Simulation summary

## the gas-phase reaction NHCHCHNH → NHCHCN + H2
RPBE//PBE0-D3(BJ) results
remark: not checked against measurements
298 K enthalpy of reaction: 58.0 kJ mol⁻¹

## interstitial Cl in a non-crystalline In-Ga-Zn mixed oxide (In:Ga:Zn = 4:1:1 by moles of metal), EF = E_CBM, μ = ½E(Cl2)
r2SCAN results
remark: a learned potential made the glass; not checked against measurements
SD of E_form over sites (charge state -1): 0.36 eV

## the reaction MoOCl* → MoCl* + O* on Mo(111)
r²SCAN+rVV10//rev-vdW-DF2 results
remark: this method puts whole depositions too far uphill
surface reaction energy ΔE, each adsorbate in its own cell: 0.14 eV

## beta-silicon nitride, O interstitial (O_i), charge +1, spin 1/2, about C1 symmetry, nucleus: O with 1 N at 1.30 Å and 1 Si at 1.66 Å, part of the defect, 1.3 Å from the atom with the most spin
r²SCAN on HSE06 geometries results
remark: in a test radical the isotropic part was over 25% off the all-electron value
isotropic ¹⁷O HFCC: -63.6 MHz
b(¹⁷O) in A∥ = a + 2b: -38.8 MHz

## gas-phase dissociation Pd(allyl)(NH2)⁺ → Pd(allyl) + NH2⁺
ωB97M-V//ωB97X-D3(BJ) results
remark: not checked against measurements; unsure, as CCSD(T) disagrees
ΔE of dissociation at 0 K: 6.50 eV

## the gas-phase reaction CoCp(vtms)(CO) → CoCp(CO) + SiMe3(vinyl), vtms: vinyltrimethylsilane
a collision-limit estimate on ωB97M-V//PBE0-D3(BJ) results
remark: not checked against measurements; unsure, as CCSD(T) disagrees; at the collision or kT/h limit
maximum possible log10 k∞ at 400 °C, k∞ in s⁻¹: 13.1

## HfZrO4 (HZO) (space group Cmmm), C interstitial (C_i)
HSE06 results
d_min(C–O), q = +4: 1.40 Å
d_min(C–O), q = -2: 1.54 Å

## gaseous WF5(OtBu)⁻, doublet, anion of: (tert-butoxo)pentafluorotungsten
ωB97X-D3(BJ) results
highest Hirshfeld spin population among the fluorine atoms: 0.06
Hirshfeld spin population of the tert-butoxy group: -0.01

## amorphous HfO2 on amorphous InGa3Zn2O8, C on O's site with added H (charge +4; spin moment 1 μB; 1.0 Å into the amorphous InGa3Zn2O8 from the interface; nearest its centre are O at 1.2 Å, O at 1.9 Å and C at 2.0 Å) in a stack
PBEsol on HSE06 geometries results
remark: atoms' shifts narrowly missed their lab check; one small model of the interface; includes a wider rearrangement of the stack; atoms move off their sites; a lower structure may be missing
initial-state O 1s XPS shift produced by the defect at a single atomic site 3.1 Å from its center: 0.48 eV
initial-state O 1s XPS shift produced by the defect at a single atomic site 3.3 Å from its center: 0.34 eV
initial-state O 1s XPS shift produced by the defect at a single atomic site 3.4 Å from its center: 0.33 eV
initial-state Zn 2p XPS shift produced by the defect at a single atomic site 3.5 Å from its center: 0.73 eV
initial-state O 1s XPS shift produced by the defect at a single atomic site 3.7 Å from its center: 0.31 eV
initial-state O 1s XPS shift produced by the defect at a single atomic site 4.0 Å from its center: 0.33 eV

## diamond cubic Si (space group Fd-3m), Mg on Si's site, charge 0, spin 1, about C3v symmetry, nucleus: Si with 4 Si at 2.35 to 2.36 Å, 5.81 Å from the atom with the most spin, mean of 6 alike
DD-PBE0 on HSE06 geometries results
remark: the isotropic part lacks core polarization
Fermi-contact hyperfine coupling a for silicon-29: -2.68 MHz
anisotropic ²⁹Si hyperfine constant b (A∥ = a + 2b): -1.16 MHz

## Nb (space group Im-3m), in shear on (110) along [1-11], other stresses relaxed
r2SCAN results
small-strain shear modulus: 23.8 GPa

## atomic S on the Al-terminated θ-CuAl2(001) surface, 1.4 S/nm², most stable site
rev-vdW-DF2 results
vibrational wavenumber of S in the frozen host (lowest of its three modes): 170 cm⁻¹
S vib. freq. (fixed host, 2nd highest of 3 modes): 220 cm⁻¹
highest of the three vibrational frequencies of S (host atoms fixed): 291 cm⁻¹

## AlPd5 (space group Pnma)
optB88-vdW//rev-vdW-DF2 results
remark: not checked against measurements; counts from a falsely ferromagnetic state of an element
ΔfG at T = 200 °C within the harmonic approximation: -0.460 eV/atom
ΔfG at T = 300 °C within the harmonic approximation: -0.460 eV/atom
ΔfG at T = 400 °C within the harmonic approximation: -0.459 eV/atom

## a free-standing (100) film of 12 cation layers cut from monoclinic (P21/c) HfO2, bare
r²SCAN+rVV10 results
remark: not checked against measurements; the k-mesh can miss a band edge
mean IE of the two faces: 7.56 eV
electron affinity referenced to the mean vacuum level of the two surfaces: 3.36 eV
calculated band gap Eg (counting any surface states): 4.2 eV

## monoclinic (P21/c) HfO2 with Se on 6.25% of the anion sites, Hf32O60Se4 supercell, cell shape and volume relaxed to zero stress
HSE06 on r²SCAN+rVV10 geometries results
remark: not checked against measurements
highest occupied state relative to that of the ferroelectric Pca2_1 phase (anion alignment): -0.85 eV
conduction-band offset relative to the polar Pca21 phase (anion-aligned): -0.01 eV

## SiH2CH2CHCH2* on Si-terminated IrSi(011) (setting with b < a < c)
rev-vdW-DF2 results
remark: this method missed its lab check
formation energy relative to CH4(g), SiH4(g) and H2(g): 0.59 eV